When AgCuZnTiSe4 in I-4 is calculated with DFT-HSE06, the m_e* is 0.71 m0.

We ran DFT-r2SCAN on RuSi in Immm and found that its E_form is -0.62 eV per atom. When RuSi (phase not stated) is measured, the formation enthalpy is -84.5 kJ/mol, or -0.438 eV/atom (298 K).

We ran DFT-r2SCAN on BaPbWO6 in P312 (remark: without LO-TO splitting) and found that its highest optical phonon frequency at Γ is 765 cm-1.

When Zr2PdN in R3m is calculated with DFT-HSE06, the calculated E_g is 0.00 eV.

When Zn3Al in C2/m (biaxially strained by +2% in the (010) plane) is calculated with DFT-HSE06, the average DOS within approximately ±0.2 eV of the Fermi level is 0.280 states/eV per atom.

When YScIn2N4 in P2/m (biaxially strained by +2.4% in the (001) plane) is calculated with DFT (LDA), the V/N is 12.9 Å³/atom.

We ran rVV10 on Ge3SeS5 in R3 and found that its G_H is 21.89 GPa, its E_VRH is 55.62 GPa, its C11 is 131.8 GPa, its C12 is 39.67 GPa and its C13 is 16.50 GPa.

When Cs3TeO4F in P-43m is calculated with DFT-PBEsol (remark: doubtful), the directional harmonic mean hole mass ⟨1/m_h*⟩⁻¹ is 2.445 m0.

We ran WC on Rh2AlB2 in I4/mmm and found that its average DOS within approximately ±0.2 eV of the Fermi level is 0.361 states/eV per atom.

When Ti2CoAl3 in R-3m is calculated with TPSS, the average DOS within approximately ±0.2 eV of the Fermi level is 1.004 states/eV per atom.

We ran DFT-HSE06 on Ag3Si in C2/m and found that its average DOS within approximately ±0.4 eV of the Fermi level is 0.283 states/eV per atom.

When Li2BaCaSb2 in P-3m1 is calculated with PET-OMAD-S+D3(BJ) (machine-learned potential), the wavenumber of the lowest-lying optical phonon at the Brillouin zone centre (negative if imaginary) is 81.90 cm-1.

When Nb3Mo4 in R3m is calculated with DFT-r2SCAN, the intrinsic resistivity at 300 K is 6.2 uOhm cm.

When B4PAsSb2 in R3m is calculated with DFT (LDA), the E_form is 0.19 eV per atom.

We ran DFT-PBEsol on MgSc2HfO6 in R-3 and found that its calculated E_g is 4.70 eV.

We ran PBEsol on HSE06 bands + SOC on ScInN2 in P3m1 and found that its in-plane (ab) hole mobility at 300 K is 26.84 cm²/Vs, its 300 K hole mobility along the crystallographic c axis is 0.216 cm²/Vs, its hole mobility along the stress direction at 300 K is 26.84 cm²/Vs and its average hole mobility perpendicular to the stress at 300 K is 13.53 cm²/Vs.

When Hf2PtSSe5 in P3m1 is calculated with r²SCAN+rVV10, the m_e* is 0.50 m0.

We ran DFT-PBEsol on WGeSi in C2/m and found that its average DOS within approximately ±0.2 eV of the Fermi level is 0.160 states/eV per atom, its G_H is 174.9 GPa, its E_VRH is 411.4 GPa, its direction-averaged ρλ is 40.77 10⁻¹⁶ Ω m², its Poisson's ratio ν_H in the Hill approximation is 0.176 and its speed of sound (longitudinal, polycrystalline) is 6.316 km/s.

When Ga2Al2N3As in Cmm2 is calculated with r²SCAN0, the calculated E_g is 1.05 eV.

We ran DFT-HSE06 on Zn5S4Te in R3m (at 3 GPa) and found that its calculated E_g is 1.23 eV.

We ran GW (G₀W₀@HSE06) on YAlN2 in P2/m and found that its calculated E_g is 1.94 eV.

We ran r²SCAN+D3(BJ) on Cs2KNaOI2 in Immm (remark: doubtful) and found that its directional harmonic mean hole mass ⟨1/m_h*⟩⁻¹ is 3.143 m0.

When ZrMo2N3 in R32 is calculated with DFT-PBEsol, the V/N is 10.4 Å³/atom.

When Y3AlN in Pm-3m (biaxially strained by +0.8% in the (111) plane) is calculated with r²SCAN+rVV10, the calculated E_g is 0.00 eV.